Crystal  Symmetry  System  Theory  Remark  Result
near-interfacial V_O defect with one H atom added, a-Al2O3 on a-InGa3Zn2O8  -  1.2 Å into the amorphous Al2O3 from interface 1  HSE  one site in one model; a nearby site is lower; a lower state of another sort isn't counted; includes a wider rearrangement of the stack; a lower structure may be missing; the passivant doesn't stay bonded at the defect; its depth differs with its charge; not checked against measurements  passivation reaction energy (negative if exothermic) exchanging atoms with H2 molecules (Fermi level at mid-gap of amorphous InGa3Zn2O8) -1.85 eV
surface reaction CH2CH_ads → C2H2_ads + H_ads on single-crystal Rh(211)  -  -  r2SCAN+rVV10//rev-vdW-DF2  the same calculation in rev-vdW-DF2 missed its lab check; the slab's lower magnetic state isn't used  activation barrier from the adsorbed reactant 0.23 eV
a-HfO2 (6.7 OH/nm²)  -  Cl atom (bonded to Hf, and to Hf of the surface) of intact adsorbed HfCl4, coverage 0.84 per nm²  HSE06 ΔSCF on r2SCAN+rVV10 geometries  its lab check passed, but had no case like this; one small patch, and a learned potential made the glass  core-level Cl 2p3/2 binding energy (from the vacuum level of the adsorbate-free surface, calibrated to one measured line) 203.23 eV
NiAl  Pm-3m  nickel atoms randomly occupying aluminum lattice sites, 11.8 per 100 lattice sites, or 24% of the Al sites  GGA-PBEsol  a cell changed shape, which a film might not allow  shortest distance from Al to the nearest Al 2.66 Å; shortest distance from Al to the nearest Ni 2.36 Å; shortest distance from Ni to the nearest Ni 2.38 Å
Si(110) at 1 ML H coverage (one H on every top-layer Si)  -  reaction Si-H* + Si2H6 → Si-SiH2(SiH3)* + H2, 1.25 nm² cell  r2SCAN+rVV10  -  length of the new Si-Si bond in the product 2.37 Å
Pt adatom on bare GaN(10-10)  -  -  rev-vdW-DF2  the same calculation in r2SCAN+rVV10 missed its lab check on barriers  hopping diffusion barrier in the easiest direction 0.894 eV; hopping diffusion barrier in the second easiest direction 1.386 eV
amorphous InGaZnO4 with 6.9 OH per nm²  -  surface Ga atom (bonded to 3 O, and to F of the adsorbate; 1.3 Å below the adsorbate-free surface's top heavy atom) beside reacted F2 (split into F (on Ga and Zn) and F (on Ga)), coverage 0.86 per nm²  PBEsol ΔSCF on r2SCAN+rVV10 geometries  its lab check passed, but had no case like this; one small patch, and a learned potential made the glass; the surface is metastable, as it has a lower form; other products may be lower  core-level Ga 2p3/2 binding-energy shift (relative to the substrate's own line) 0.77 eV
MoN(CO)2(ads) → MoN(CO)(ads) + CO(ads) on Mo(110)  -  -  rev-vdW-DF2  -  Mo-C distance in the transition state (breaking bond) 2.81 Å; magnitude of the transition state's imaginary frequency (rigid slab) 96 cm-1; net Bader charge on the adsorbate in the transition state -2.58 e; zero-point correction to the forward barrier 0.00 eV
amorphous SiO2 with 4.1 Si-CH3 per nm²  -  band of the antisymmetric deformation of CH3 bonded to Si (12 modes per cell), 1.5 nm² cell  GGA-PBEsol  not checked against measurements; one small patch, and a learned potential made the glass; rough, from few k-points  infrared intensity (per cell, summed over both in-plane directions) 43 km/mol
amorphous In-Ga oxide (In:Ga = 1:1)  -  Ga atom (bonded to 5 O at 1.84 to 2.14 Å), defect-free, quenched sample 4  LAK on r2SCAN geometries  such values missed their lab check; a learned potential made the glass  quadrupole coupling C_Q of ⁷¹Ga -13.1 MHz
GaEt3 adsorbed on bare Co(0001)  -  coverage 1.19 per nm², intact  rev-vdW-DF2  the same calculation in r2SCAN+rVV10 missed its lab check; at best metastable, as a reacted form is lower in r2SCAN+rVV10  adsorption energy (negative if bound) -1.32 eV
polar orthorhombic (Pca21) HfO2 with Sc on 12.5% of the cation sites and Ta on 12.5% of the cation sites  -  stress-free, one quasi-random Hf24Sc4Ta4O64 cell  GGA-PBEsol  not checked against measurements  mean optical permittivity 5.28
wurtzite Al0.75Sc0.25N with Si on 4.17% of the cation sites and C on 4.17% of the anion sites  -  stress-free, one quasi-random Al34Sc12Si2C2N46 cell  GGA-PBEsol  the same calculation in r2SCAN+rVV10 missed its lab check  optical permittivity perpendicular to c 5.33; optical permittivity along c 5.64
ordered Mg0.5Cd0.5Ag  Fm-3m  (001) top surface, current along [110], single crystal with fully diffuse surfaces  r2SCAN + a Boltzmann size-effect model  not checked against measurements; its bulk resistivity comes from a calculation that missed its lab check  thin-film resistivity at 295 K (5 nm thick) 13.3 μΩ cm; thin-film resistivity at 295 K (10 nm thick) 9.18 μΩ cm; thin-film resistivity at 295 K (20 nm thick) 6.86 μΩ cm
gas-phase reaction SnMe3(SiH3) → SnMe3 + SiH3  -  -  PBE0-D3(BJ)  -  Sn-Si distance to the leaving ligand in the reactant 2.573 Å; total Wiberg-Mayer bond order to the leaving ligand 0.94; relaxed force constant of the bond that breaks 133 N/m; Bader charge on the leaving ligand in the reactant -0.13 e; electronic dissociation energy to unrelaxed fragments 286 kJ/mol
GaAs  F-43m  Be_Ga substitutional defect at a 30° Shockley partial with Ga core, Burgers vector 1/6⟨112⟩, line along ⟨110⟩, glide plane (111), core structure: glide set, with its core atoms paired along the line, one defect per 16.0 Å of line  r²SCAN  -  distance from Be to its nearest atom (at the core, charge +1) 2.19 Å; Löwdin charge of Be (at the core, charge +1) 1.34 e; distance of its best site from the core's centre (charge +1) 0.8 Å; excess Voronoi volume of its best site in the clean core (charge +1) -0.4 %
reaction Co(EtCp)2(g) + AlI3(g) + 5 H2(g) → CoAl(s) + 7 C2H4(g) + 3/2 I2(g)  -  -  RPBE//rev-vdW-DF2  this method missed its lab check, putting depositions too far uphill  electronic reaction energy 2.09 eV; reaction free energy with each gas at 1 bar (200 °C) 0.78 eV; reaction free energy with each gas at 1 bar (300 °C) 0.40 eV; reaction free energy with each gas at 1 bar (400 °C) 0.05 eV
sinoite (Si2N2O)  -  vacancy–fluorine complex (V_N–F_O), charge +1, spin 1/2, about C1 symmetry, nucleus: Si with 1 O at 1.61 Å and 2 N at 1.70 to 1.73 Å, with the most spin  HSE  this charge is never the stable one  net spin on the atom (in its Voronoi cell) 0.247 electrons; net s spin on the atom (in its PAW sphere) 0.039 electrons; net p spin on the atom (in its PAW sphere) 0.082 electrons; net d spin on the atom (in its PAW sphere) 0.012 electrons
gas-phase ion-pair formation e⁻ + LaH(vinyl)2 → La(vinyl)2⁺ + H⁻ + e⁻  -  -  r2SCAN-D4//ωB97X-D3(BJ)  not checked against measurements  thermochemical threshold energy at 0 K 6.99 eV
amorphous indium-zinc oxide (1:1 In:Zn)  -  In atom (bonded to 5 O; to 6 O without the defect; 2.52 Å from the defect) at an O vacancy (charge +2; the missing O was bonded to 2 In and 2 Zn; nearest metals Zn at 2.1 Å, In at 2.3 Å, In at 2.5 Å, Zn at 3.0 Å and Zn at 3.1 Å)  r²SCAN  not checked against measurements; a learned potential made the glass; without the cell's charged background, about 0.2 eV higher per unit of positive charge; with the core hole its sign may differ  initial-state In 1s binding-energy shift (relative to its element's mean in the defect-free film) 0.31 eV; initial-state In 1s binding-energy shift (relative to the same atom without the defect) 0.18 eV
amorphous gallium-zinc oxide (5:1 Ga:Zn)  -  Zn atom (bonded to 4 O; 3.56 Å from the defect) at an O vacancy (charge 0; the missing O was bonded to 3 Ga; nearest metals Ga at 1.5 Å, Ga at 1.9 Å, Ga at 2.5 Å, Ga at 3.1 Å and Ga at 3.5 Å)  HSE06 on r2SCAN geometries  such values missed their lab check; a learned potential made the glass; the sign means little, as η is near 1  quadrupole coupling C_Q of ⁶⁷Zn -25.0 MHz
a-SiN:H with 20 at.% H (Si44N62H26 model)  -  reaction Si-N + H2O → Si-OH + H-N of one molecule with one Si-N bond, lowest found in a search over such bonds  PBE0-D3(BJ) on r2SCAN+rVV10 geometries  barely checked against measurements; the glass is a bond-switching model; probably about 0.2 eV too low, to judge by coupled cluster on molecules; includes a lasting rearrangement of the glass  transition-state energy (relative to the free gas and the empty glass) -0.04 eV
interstitial H defect in the near-interface region of model 2 of the SiO2/Si(001) stack  -  7.3 Å into the Si from interface 1, bonded to 2 Si at charge +1, bonded to 1 Si at charge -1  HSE  one site in one model; its depth differs with its charge; this method missed its lab check  transition level above valence band of Si (+1/-1) 0.80 eV; transition level below conduction band of Si (+1/-1) 0.33 eV; transition level above valence band of amorphous SiO2 (+1/-1) 4.55 eV; transition level below conduction band of amorphous SiO2 (+1/-1) 2.93 eV
iodine incorporated at one Si lattice site 3.2 Å beneath the Mo3Si(110) surface (Si-terminated)  -  -  RPBE on rescaled rev-vdW-DF2 geometries  the same calculation in rev-vdW-DF2 missed its lab check on pure metals  substitution energy (I taken from gaseous HI minus ½ H2, Si returned to solid Si) 5.36 eV
CF3CCF2⁻ + F dissociation channel of electron attachment to an isolated C3F6 molecule  -  parent molecule: hexafluoropropene  B2GP-PLYP-D3(BJ)//ωB97X-D3(BJ)  not checked against measurements  thermochemical threshold energy at 0 K 2.06 eV
polar orthorhombic (Pca21) Hf0.5Zr0.5O2 with Er on 6.25% of the cation sites and compensating vacancies on 1.56% of the O sites  -  stress-free, one quasi-random Hf15Zr15Er2O63 cell, uniform polarization reversal through the tetragonal structure  GGA-PBEsol  the same calculation in r2SCAN+rVV10 missed its lab check; real films switch at far lower fields  intrinsic coercive field from the path's steepest slope (forward) 10.3 MV/cm; intrinsic coercive field from the path's steepest slope (backward) 8.6 MV/cm
aqueous oxidation of the Si-Si bond of SiH3-SiH3 (a cluster model of silicon) by H2O2 with HCl  -  3 further explicit waters, etchant at 1 mol/L, its parts already together, an alternative to the lowest path found, multistep oxidation  LC-ωPBE-D3(BJ)/SMD//B3LYP-D4  this method missed its lab check  Gibbs energy barrier at 25 °C (largest rise from the reactants or any minimum reached first) 149.9 kJ/mol
tetragonal perovskite PbTiO3  -  oxygen-site sulfur, on the 1b site with 1 Ti neighbours at a mean 1.76 Å, with the pure elements as reservoirs  rev-vdW-DF2 with HSE06 band edges  not checked against measurements  formation energy with Fermi level in mid gap 3.13 eV; most stable charge with Fermi level in mid gap 0.00 e
gas-phase reaction [Sc(SiH3)3]2 → 2 Sc(SiH3)3  -  -  ωB97M-V//PBE0-D3(BJ)  not checked against measurements; unsure, as CCSD(T) disagrees  dissociation enthalpy at 298 K 346.0 kJ/mol; Gibbs energy of reaction at 298 K and 1 bar 259 kJ/mol; Gibbs energy of reaction at 500 K and 1 bar 204 kJ/mol; Gibbs energy of reaction at 700 K and 1 bar 151 kJ/mol
the aqueous cleavage of the Si-Si bond of SiH(SiH3)2-SiH3 (a cluster model of silicon) by HF with H3O⁺  -  3 further explicit waters, etchant at 1 mol/L, its parts already together, associative path  ωB97M-V/SMD//B3LYP-D4  this method missed its lab check  gas-phase electronic part of the Gibbs energy barrier at 25 °C 232.9 kJ/mol; continuum solvation part of the Gibbs energy barrier at 25 °C -145.5 kJ/mol; zero-point part of the Gibbs energy barrier at 25 °C 6.6 kJ/mol; thermal enthalpy part of the Gibbs energy barrier at 25 °C 1.8 kJ/mol; entropic (-TΔS) part of the Gibbs energy barrier at 25 °C 50.0 kJ/mol
rhombohedral InGaZnO4 (R3m) with B substituting for 25% of the Ga (3.1×10²¹ dopants per cm³)  -  crystal with Ga and Zn in separate layers, periodic array of neutral dopants, at the undoped r2SCAN lattice, site symmetry 3m, no spin-orbit coupling  HSE06 on r2SCAN geometries  not checked against measurements  shift of the conduction band edge on doping (aligned at the host's cores) -0.087 eV; spectral weight kept by the conduction band edge 81 %; share of the conduction band edge on B 2.6 %
the gas-phase reaction PH2Me → PH + CH4  -  -  CCSD(T)//PBE0-D3(BJ)  not checked against measurements; the products need a change of spin  activation enthalpy at 298 K (one step) 259.2 kJ/mol